Simulation summary

DFT (PBEsol) gives the (11$\bar{2}$0) surface of YAlO$_{3}$ (#167) (slab thickness = 7.9 Å) a mean distance to the nearest neighbour of 1.930 Å, a distance between the film's outermost nuclei of 7.138 Å and a shortest distance between two atoms of 1.824 Å.
DFT (PBE) gives the (001) surface of NaMgAs (#129) (slab thickness = 14.4 Å) a mean distance to the nearest neighbour of 2.849 Å, a distance between the film's outermost nuclei of 12.18 Å and a shortest distance between two atoms of 2.705 Å.
DFT (PBEsol) gives the (110) surface of B1 PbSe (slab thickness = 6.5 Å) a mean distance to the nearest neighbour of 2.970 Å, a distance between the film's outermost nuclei of 4.125 Å and a shortest distance between two atoms of 2.956 Å.
DFT (PBEsol) gives the (100) surface of Ti2V2CN (C2/m) (10.2 Å film) a mean distance to the nearest neighbour of 1.987 Å, a distance between the film's outermost nuclei of 9.549 Å and a shortest distance between two atoms of 1.912 Å.
DFT (PBE) gives the (0001) surface of Mn3Sn (P63/mmc) (8.6 Å film) a mean distance to the nearest neighbour of 2.562 Å, a distance between the film's outermost nuclei of 7.058 Å and a shortest distance between two atoms of 2.455 Å.
DFT (PBEsol) gives the (111) surface of Fe3Ge (Pm-3m) (6.2 Å film) a mean distance to the nearest neighbour of 2.499 Å, a distance between the film's outermost nuclei of 4.525 Å and a shortest distance between two atoms of 2.486 Å.
DFT (PBEsol) gives the (11$\bar{2}$0) surface of TiSiC$_{2}$ (#156) (slab thickness = 8.1 Å) a mean distance to the nearest neighbour of 1.876 Å, a distance between the film's outermost nuclei of 6.802 Å and a shortest distance between two atoms of 1.791 Å.
DFT (PBE) predicts that a (110)-cut slab of AgSe (thickness ≈ 10 Å, S substituted for the outermost Se) has a mean distance to the nearest neighbour of 2.455 Å, a height between the outermost atoms of 8.297 Å and a distance from a replaced site to the nearest atom of the rest of the film of 2.358 Å.
DFT (PBEsol) predicts that the (010) surface of WMoSi$_{4}$ (#65) (slab thickness = 15.6 Å) has a mean distance to the nearest neighbour of 2.558 Å, a distance between the film's outermost nuclei of 14.16 Å and a shortest distance between two atoms of 2.503 Å.
PBE+D3(BJ) gives a 2D slab of BiSbSe$_{3}$ (#160) (thickness 1 layer) a mean distance to the nearest neighbour of 2.857 Å, a height between the outermost atoms of 6.973 Å and a lattice constant a of 4.058 Å.
DFT (PBE) gives the (0001) surface of low quartz (SiO$_{2}$) (slab thickness = 7.4 Å) a mean distance to the nearest neighbour of 1.592 Å, a distance between the film's outermost nuclei of 6.664 Å and a shortest distance between two atoms of 1.526 Å.
DFT-LDA predicts that the (11$\bar{2}$0) surface of TaN (#187) (slab thickness = 8.7 Å) has a mean distance to the nearest neighbour of 2.126 Å, a distance between the film's outermost nuclei of 7.088 Å and a shortest distance between two atoms of 2.030 Å.